Simulation summary

Ba-Mg-Bi compound BaMg2Bi2 (space group P-3m1), using the SrMg2Bi2 cell parameters by PBEsol → mean nearest-neighbor separation 3.005 Å, mean bond length between the Ba site and its 6 nearest neighbours 3.436 Å
TaTi5C4Si2 (space group P-3m1), under +6.75% shear between [1-100] and [11-20] by LDA → mean nearest-neighbor separation 2.158 Å, smallest first-neighbour distance of tantalum 2.171 Å, longest center-to-vertex distance in the Ta coordination polyhedron 2.223 Å